First-principles data

Formula	Space group	Case	Method	Remark	Result
rhombohedral HgGaSbTe	No. 160	Se at the Te position, 12.5% Se-doped	HSE06	-	calculated largest E_g near the Fermi energy 0.223 eV; calculated HOMO-LUMO gap 0.223 eV
monoclinic Cu4Zn2Sn2Se3STe4	No. 8	-	PET-MAD-S 1.6 (machine-learned potential)	-	volume per atom 25 Å^3/atom
orthorhombic Hf3CoGe2	No. 62	-	HISS	-	electronic density of states near the Fermi level (within about 0.4 eV) 0.384 states/eV per atom
hexagonal NbAu2	No. 191	Si at the Au position, substitution level 1/18	PET-OMat-S (machine-learned potential)	-	energy of substitution 0.0 eV
monoclinic AgSnAsTe3	No. 11	-	PBEsol	-	modulus of rigidity (Hill average) 18.31 GPa; Young's modulus (Voigt–Reuss–Hill average) 47.40 GPa; ν_VRH 0.294
(001)-oriented orthorhombic SrMg2Ag surface	No. 63	16.9 Å slab	HSE06	-	calculated E_gap 0.0 eV
tetragonal Pd8Ag	No. 139	-	EAM (force field)	without LO-TO splitting	maximum zone-center phonon frequency (no LO-TO splitting) 185 1/cm
cubic IrSn2	No. 225	Ag at the Sn position, substitution level 1/16	vdW-DF3-opt2	-	electronic density of states near the Fermi level (within about 0.4 eV) 0.486 states/eV per atom
FePt3Ni4	Immm	(010) surface, 3.7 Å film	r²SCAN	-	magnetization M 1.0 Bohr magnetons per atom
VPtSe4	-	P substituting for Se (site 3 of 4) in a sheet, 12.5% P	MS2	-	ionisation energy 5.1 eV
monoclinic Li17CoO18	No. 8	dopants close together	PBEsol	-	net spin magnetization integrated over the cell 4 μ_B; highest spin moment of any atom 1.696 μ_B
(0001)-oriented rhombohedral Mg4Cu2Zn surface	No. 166	14.1 Å slab	PBEsol	-	electronic density of states near the Fermi level (within about 0.2 eV) 0.383 states/eV per atom
SrRhZn	-	(100) film, about 9 Å thick (on the ordered crystal's own axes), with Ru for the outermost Rh	HSE06	-	electronic density of states near the Fermi level (within about 0.2 eV) 0.347 states/eV per atom; electron spin polarization in an energy window around E_F 42.23 %; highest spin moment of any atom 1.070 μ_B
rhombohedral Sc6BiO12	No. 148	-	PBEsol	-	volume per atom 12 Å^3/atom
rhombohedral ordered Cd0.4Zn0.6Te	No. 160	As at the Te position (site 4 of 5), substitution level 1/20	SevenNet-l3i5 (machine-learned potential)	-	energy of substitution 0.9 eV
Ag4TiTe4	I-42m	-	r²SCAN	-	volume per atom 29 Å^3/atom